First-principles data

compound & symmetry & system & functional & remark & result \\
\hline
ordered Mg₀.₂₅Cd₀.₇₅Te & I4̄2m, #121 & F_Te defect & r2SCAN+rVV10 with HSE06 band edges & - & transition level ε(+1/-1) measured from the VBM 1.35 eV; transition level ε(+1/-1) measured down from the CBM 0.66 eV \\
SrAl₂GeO₆ & C2/c, #15 & F_O defect, 8f site at (0.18, 0.02, 0.08) & r2SCAN with HSE06 band edges & further charges may be stable & 300 K emission peak width (FWHM) for capture of a VBM hole by the 0 charge state 0.93 eV \\